Simulation summary

gaseous ZrO2, name: zirconium dioxide; binary-encounter-Bethe (BEB) theory on Hartree-Fock orbitals with an ωB97M-V threshold (remark: not checked against measurements; Hartree-Fock's electronic state may differ from DFT's); total electron-impact ionization cross section at 10 eV 0.0787 Å²; total electron-impact ionization cross section at 12 eV 0.435 Å²; total electron-impact ionization cross section at 15 eV 1.62 Å²; total electron-impact ionization cross section at 20 eV 3.39 Å²; total electron-impact ionization cross section at 30 eV 5.54 Å²; total electron-impact ionization cross section at 50 eV 7.40 Å²
gaseous Zr(NHMe)4, name: tetrakis(methylamido)zirconium; binary-encounter-Bethe (BEB) theory on Hartree-Fock orbitals with an ωB97M-V threshold (remark: not checked against measurements; Hartree-Fock's electronic state may differ from DFT's); total electron-impact ionization cross section at 10 eV 0.813 Å²; total electron-impact ionization cross section at 12 eV 2.06 Å²; total electron-impact ionization cross section at 15 eV 4.39 Å²; total electron-impact ionization cross section at 20 eV 9.79 Å²; total electron-impact ionization cross section at 30 eV 17.6 Å²; total electron-impact ionization cross section at 50 eV 24.2 Å²
gaseous InMe2(nPr), name: dimethyl(propyl)indium; binary-encounter-Bethe (BEB) theory on Hartree-Fock orbitals with an ωB97M-V threshold (remark: not checked against measurements); total electron-impact ionization cross section at 10 eV 0.312 Å²; total electron-impact ionization cross section at 12 eV 0.983 Å²; total electron-impact ionization cross section at 15 eV 2.59 Å²; total electron-impact ionization cross section at 20 eV 6.75 Å²; total electron-impact ionization cross section at 30 eV 12.5 Å²; total electron-impact ionization cross section at 50 eV 17.5 Å²
gaseous PMe2(NHMe), name: dimethyl(methylamino)phosphine; binary-encounter-Bethe (BEB) theory on Hartree-Fock orbitals with an ωB97M-V threshold (remark: not checked against measurements); total electron-impact ionization cross section at 10 eV 0.361 Å²; total electron-impact ionization cross section at 12 eV 1.05 Å²; total electron-impact ionization cross section at 15 eV 2.25 Å²; total electron-impact ionization cross section at 20 eV 5.39 Å²; total electron-impact ionization cross section at 30 eV 10.1 Å²; total electron-impact ionization cross section at 50 eV 13.8 Å²
gaseous In(hmds), name: (bis(trimethylsilyl)amido)indium; binary-encounter-Bethe (BEB) theory on Hartree-Fock orbitals with an ωB97M-V threshold (remark: not checked against measurements); total electron-impact ionization cross section at 10 eV 0.524 Å²; total electron-impact ionization cross section at 12 eV 1.46 Å²; total electron-impact ionization cross section at 15 eV 4.05 Å²; total electron-impact ionization cross section at 20 eV 10.9 Å²; total electron-impact ionization cross section at 30 eV 20.3 Å²; total electron-impact ionization cross section at 50 eV 28.0 Å²
gaseous SiMe2(CF3), name: dimethyl(trifluoromethyl)silicon; binary-encounter-Bethe (BEB) theory on Hartree-Fock orbitals with an ωB97M-V threshold (remark: not checked against measurements); total electron-impact ionization cross section at 10 eV 0.257 Å²; total electron-impact ionization cross section at 12 eV 0.522 Å²; total electron-impact ionization cross section at 15 eV 1.14 Å²; total electron-impact ionization cross section at 20 eV 3.23 Å²; total electron-impact ionization cross section at 30 eV 7.24 Å²; total electron-impact ionization cross section at 50 eV 11.1 Å²
gaseous Sn(OH)(OiPr), name: hydroxo(isopropoxo)tin; binary-encounter-Bethe (BEB) theory on Hartree-Fock orbitals with an ωB97M-V threshold (remark: not checked against measurements); total electron-impact ionization cross section at 10 eV 0.101 Å²; total electron-impact ionization cross section at 12 eV 0.493 Å²; total electron-impact ionization cross section at 15 eV 1.72 Å²; total electron-impact ionization cross section at 20 eV 4.85 Å²; total electron-impact ionization cross section at 30 eV 9.57 Å²; total electron-impact ionization cross section at 50 eV 13.6 Å²
gaseous CuS, name: copper monosulfide; binary-encounter-Bethe (BEB) theory on Hartree-Fock orbitals with an ωB97M-V threshold (remark: not checked against measurements; Hartree-Fock's electronic state may differ from DFT's); total electron-impact ionization cross section at 10 eV 0.286 Å²; total electron-impact ionization cross section at 12 eV 1.01 Å²; total electron-impact ionization cross section at 15 eV 2.05 Å²; total electron-impact ionization cross section at 20 eV 3.56 Å²; total electron-impact ionization cross section at 30 eV 5.44 Å²; total electron-impact ionization cross section at 50 eV 6.87 Å²
gaseous SnOI2, name: diiodooxotin; binary-encounter-Bethe (BEB) theory on Hartree-Fock orbitals with an ωB97M-V threshold (remark: not checked against measurements); total electron-impact ionization cross section at 10 eV 0.144 Å²; total electron-impact ionization cross section at 12 eV 0.962 Å²; total electron-impact ionization cross section at 15 eV 3.48 Å²; total electron-impact ionization cross section at 20 eV 7.15 Å²; total electron-impact ionization cross section at 30 eV 11.4 Å²; total electron-impact ionization cross section at 50 eV 14.2 Å²
gaseous NiI2, name: nickel diiodide; binary-encounter-Bethe (BEB) theory on Hartree-Fock orbitals with an ωB97M-V threshold (remark: not checked against measurements; Hartree-Fock's electronic state may differ from DFT's); total electron-impact ionization cross section at 10 eV 0.120 Å²; total electron-impact ionization cross section at 12 eV 1.37 Å²; total electron-impact ionization cross section at 15 eV 4.04 Å²; total electron-impact ionization cross section at 20 eV 7.35 Å²; total electron-impact ionization cross section at 30 eV 10.9 Å²; total electron-impact ionization cross section at 50 eV 13.0 Å²
gaseous Si(nBu)Cl2, name: butyldichlorosilicon; binary-encounter-Bethe (BEB) theory on Hartree-Fock orbitals with an ωB97M-V threshold (remark: not checked against measurements); total electron-impact ionization cross section at 10 eV 0.291 Å²; total electron-impact ionization cross section at 12 eV 0.563 Å²; total electron-impact ionization cross section at 15 eV 2.20 Å²; total electron-impact ionization cross section at 20 eV 6.65 Å²; total electron-impact ionization cross section at 30 eV 13.1 Å²; total electron-impact ionization cross section at 50 eV 18.4 Å²
gaseous NbBr3, name: niobium tribromide; binary-encounter-Bethe (BEB) theory on Hartree-Fock orbitals with an ωB97M-V threshold (remark: not checked against measurements; Hartree-Fock's electronic state may differ from DFT's); total electron-impact ionization cross section at 10 eV 0.195 Å²; total electron-impact ionization cross section at 12 eV 0.536 Å²; total electron-impact ionization cross section at 15 eV 3.07 Å²; total electron-impact ionization cross section at 20 eV 7.32 Å²; total electron-impact ionization cross section at 30 eV 12.1 Å²; total electron-impact ionization cross section at 50 eV 15.4 Å²
gaseous TeI2, name: tellurium diiodide; binary-encounter-Bethe (BEB) theory on Hartree-Fock orbitals with an ωB97M-V threshold (remark: not checked against measurements); total electron-impact ionization cross section at 10 eV 0.596 Å²; total electron-impact ionization cross section at 12 eV 2.09 Å²; total electron-impact ionization cross section at 15 eV 5.30 Å²; total electron-impact ionization cross section at 20 eV 9.32 Å²; total electron-impact ionization cross section at 30 eV 13.5 Å²; total electron-impact ionization cross section at 50 eV 15.6 Å²
gaseous ZrF3(NMe2), name: (dimethylamido)trifluorozirconium; binary-encounter-Bethe (BEB) theory on Hartree-Fock orbitals with an ωB97M-V threshold (remark: not checked against measurements; Hartree-Fock's electronic state may differ from DFT's); total electron-impact ionization cross section at 10 eV 0.125 Å²; total electron-impact ionization cross section at 12 eV 0.416 Å²; total electron-impact ionization cross section at 15 eV 0.922 Å²; total electron-impact ionization cross section at 20 eV 2.88 Å²; total electron-impact ionization cross section at 30 eV 7.02 Å²; total electron-impact ionization cross section at 50 eV 11.2 Å²
gaseous ZnEt(OiPr), name: ethyl(isopropoxo)zinc; binary-encounter-Bethe (BEB) theory on Hartree-Fock orbitals with an ωB97M-V threshold (remark: not checked against measurements); total electron-impact ionization cross section at 10 eV 0.129 Å²; total electron-impact ionization cross section at 12 eV 0.578 Å²; total electron-impact ionization cross section at 15 eV 1.90 Å²; total electron-impact ionization cross section at 20 eV 5.55 Å²; total electron-impact ionization cross section at 30 eV 11.1 Å²; total electron-impact ionization cross section at 50 eV 16.1 Å²
gaseous AlCl(OtBu), name: (tert-butoxo)chloroaluminium; binary-encounter-Bethe (BEB) theory on Hartree-Fock orbitals with an ωB97M-V threshold (remark: not checked against measurements); total electron-impact ionization cross section at 10 eV 0.297 Å²; total electron-impact ionization cross section at 12 eV 0.623 Å²; total electron-impact ionization cross section at 15 eV 2.07 Å²; total electron-impact ionization cross section at 20 eV 6.00 Å²; total electron-impact ionization cross section at 30 eV 11.7 Å²; total electron-impact ionization cross section at 50 eV 16.5 Å²
gaseous Si(GeH3)(OMe)3, name: (germyl)trimethoxysilane; binary-encounter-Bethe (BEB) theory on Hartree-Fock orbitals with an ωB97M-V threshold (remark: not checked against measurements); total electron-impact ionization cross section at 10 eV 0.0534 Å²; total electron-impact ionization cross section at 12 eV 0.370 Å²; total electron-impact ionization cross section at 15 eV 1.93 Å²; total electron-impact ionization cross section at 20 eV 5.61 Å²; total electron-impact ionization cross section at 30 eV 11.9 Å²; total electron-impact ionization cross section at 50 eV 17.5 Å²
gaseous TeH(tBu), name: (tert-butyl)hydridotellurium; binary-encounter-Bethe (BEB) theory on Hartree-Fock orbitals with an ωB97M-V threshold (remark: not checked against measurements); total electron-impact ionization cross section at 10 eV 0.732 Å²; total electron-impact ionization cross section at 12 eV 1.68 Å²; total electron-impact ionization cross section at 15 eV 3.47 Å²; total electron-impact ionization cross section at 20 eV 7.10 Å²; total electron-impact ionization cross section at 30 eV 12.1 Å²; total electron-impact ionization cross section at 50 eV 15.8 Å²
gaseous Fe(O2CH)2, name: bis(formato)iron; binary-encounter-Bethe (BEB) theory on Hartree-Fock orbitals with an ωB97M-V threshold (remark: not checked against measurements; Hartree-Fock's electronic state may differ from DFT's); total electron-impact ionization cross section at 10 eV 0.0121 Å²; total electron-impact ionization cross section at 12 eV 0.0618 Å²; total electron-impact ionization cross section at 15 eV 0.554 Å²; total electron-impact ionization cross section at 20 eV 2.17 Å²; total electron-impact ionization cross section at 30 eV 5.58 Å²; total electron-impact ionization cross section at 50 eV 9.18 Å²
gaseous TeCl(OMe), name: chloro(methoxo)tellurium; binary-encounter-Bethe (BEB) theory on Hartree-Fock orbitals with an ωB97M-V threshold (remark: not checked against measurements); total electron-impact ionization cross section at 10 eV 0.390 Å²; total electron-impact ionization cross section at 12 eV 0.917 Å²; total electron-impact ionization cross section at 15 eV 2.25 Å²; total electron-impact ionization cross section at 20 eV 4.84 Å²; total electron-impact ionization cross section at 30 eV 8.48 Å²; total electron-impact ionization cross section at 50 eV 11.4 Å²
gaseous CH2ClI, name: chloroiodomethane; binary-encounter-Bethe (BEB) theory on Hartree-Fock orbitals with an ωB97M-V threshold (remark: not checked against measurements); total electron-impact ionization cross section at 10 eV 0.142 Å²; total electron-impact ionization cross section at 12 eV 1.04 Å²; total electron-impact ionization cross section at 15 eV 2.73 Å²; total electron-impact ionization cross section at 20 eV 5.37 Å²; total electron-impact ionization cross section at 30 eV 8.64 Å²; total electron-impact ionization cross section at 50 eV 10.9 Å²
gaseous HfCpF3, name: (cyclopentadienyl)trifluorohafnium; binary-encounter-Bethe (BEB) theory on Hartree-Fock orbitals with an ωB97M-V threshold (remark: not checked against measurements; Hartree-Fock's electronic state may differ from DFT's); total electron-impact ionization cross section at 10 eV 0.0333 Å²; total electron-impact ionization cross section at 12 eV 0.598 Å²; total electron-impact ionization cross section at 15 eV 1.38 Å²; total electron-impact ionization cross section at 20 eV 3.80 Å²; total electron-impact ionization cross section at 30 eV 8.69 Å²; total electron-impact ionization cross section at 50 eV 13.5 Å²
gaseous PHBr, name: bromohydridophosphorus; binary-encounter-Bethe (BEB) theory on Hartree-Fock orbitals with an ωB97M-V threshold (remark: not checked against measurements); total electron-impact ionization cross section at 10 eV 0.124 Å²; total electron-impact ionization cross section at 12 eV 0.561 Å²; total electron-impact ionization cross section at 15 eV 1.85 Å²; total electron-impact ionization cross section at 20 eV 3.94 Å²; total electron-impact ionization cross section at 30 eV 6.40 Å²; total electron-impact ionization cross section at 50 eV 7.97 Å²
gaseous YCl2(NEtMe), name: dichloro(ethylmethylamido)yttrium; binary-encounter-Bethe (BEB) theory on Hartree-Fock orbitals with an ωB97M-V threshold (remark: not checked against measurements; Hartree-Fock's electronic state may differ from DFT's); total electron-impact ionization cross section at 10 eV 0.282 Å²; total electron-impact ionization cross section at 12 eV 0.670 Å²; total electron-impact ionization cross section at 15 eV 3.02 Å²; total electron-impact ionization cross section at 20 eV 7.70 Å²; total electron-impact ionization cross section at 30 eV 14.1 Å²; total electron-impact ionization cross section at 50 eV 19.3 Å²
gaseous NClBr, name: bromochloronitrogen; binary-encounter-Bethe (BEB) theory on Hartree-Fock orbitals with an ωB97M-V threshold (remark: not checked against measurements); total electron-impact ionization cross section at 10 eV 0.00107 Å²; total electron-impact ionization cross section at 12 eV 0.294 Å²; total electron-impact ionization cross section at 15 eV 1.35 Å²; total electron-impact ionization cross section at 20 eV 3.28 Å²; total electron-impact ionization cross section at 30 eV 5.94 Å²; total electron-impact ionization cross section at 50 eV 8.09 Å²
gaseous SiMe3(acac), name: (acetylacetonato)trimethylsilane; binary-encounter-Bethe (BEB) theory on Hartree-Fock orbitals with an ωB97M-V threshold (remark: not checked against measurements); total electron-impact ionization cross section at 10 eV 0.212 Å²; total electron-impact ionization cross section at 12 eV 0.620 Å²; total electron-impact ionization cross section at 15 eV 2.04 Å²; total electron-impact ionization cross section at 20 eV 7.13 Å²; total electron-impact ionization cross section at 30 eV 15.3 Å²; total electron-impact ionization cross section at 50 eV 22.6 Å²
gaseous GaMe2(NCO), name: (isocyanato)dimethylgallium; binary-encounter-Bethe (BEB) theory on Hartree-Fock orbitals with an ωB97M-V threshold (remark: not checked against measurements); total electron-impact ionization cross section at 10 eV 0.00387 Å²; total electron-impact ionization cross section at 12 eV 0.264 Å²; total electron-impact ionization cross section at 15 eV 1.11 Å²; total electron-impact ionization cross section at 20 eV 3.64 Å²; total electron-impact ionization cross section at 30 eV 7.67 Å²; total electron-impact ionization cross section at 50 eV 11.3 Å²